{"compound": "monoclinic MoRe2S3Se2Te", "space_group": "Cm, no. 8", "method": "HSE06+D3(BJ)", "hole effective mass mh* harmonically averaged over directions [m_0]": 1.135}
{"compound": "cubic HfMg6O8", "space_group": "Fm-3m, no. 225", "method": "WC", "hole effective mass mh* harmonically averaged over directions [m_0]": 1.859}